With r2SCAN+D3(BJ), we obtain for Mo3 Nb2 [C2/m] (+1% uniaxial strain parallel to [100]) a density of states within about 0.2 eV of the Fermi level of 0.529 states/eV per atom.